HSE06 hybrid DFT run on Ra5Sb2O2 (space group #123) finished: calculated band gap = 0.9 eV